First-principles data

crystal & space group & case & theory & remark & result \\
\hline
C₄H₆ClCuN₁₀ & P2/c, no. 13 & - & r2SCAN + spin-orbit coupling & The undoped crystal's own electrons and holes change the coefficient by 10 μV/K or more up to 10¹⁸ per cm³ at 300 K, up to 10²⁰ at 600 K and up to 10²⁰ at 900 K, and the second set's often at heavier doping and lower temperature too. Those values hang on the gap, and on giving electrons and holes the same relaxation time. r2SCAN usually makes a gap too narrow. HSE06 gives these bands a gap of 1.34 eV; The holes are so heavy that they may hop rather than move in bands, which the calculation assumes & n_i(300 K) 1.2e+17 cm^-3; n_i(600 K) 2e+19 cm^-3; n_i(900 K) 1.3e+20 cm^-3 \\
CaYO(BO₃) & Pnma, no. 62 & - & r2SCAN & - & minimum boron–oxygen bond distance d_min 1.38 Å; minimum yttrium–oxygen bond distance d_min 2.19 Å; minimum calcium–oxygen bond distance d_min 2.22 Å \\
ordered Ga₀.₇₅Al₀.₂₅N & Cm, no. 8 & - & r2SCAN & - & temperature coefficient of the valence band edge at room temperature (fixed lattice) 0.16 meV/K; fixed-lattice zero-point renormalisation of the valence band edge 128 meV; fixed-lattice ΔE_VBM(300 K) 155 meV \\
Sb₂Se₃ & Fdd2, no. 43 & hole carriers & HSE06 + spin-orbit coupling & - & absolute Seebeck coefficient S(T = 600 K) at doping level N = 1e+18 cm⁻³ 361 uV/K; absolute Seebeck coefficient S(T = 600 K) at doping level N = 1e+19 cm⁻³ 344 uV/K; absolute Seebeck coefficient S(T = 600 K) at doping level N = 1e+20 cm⁻³ 195 uV/K; absolute Seebeck coefficient S(T = 600 K) at doping level N = 1e+21 cm⁻³ 87 uV/K \\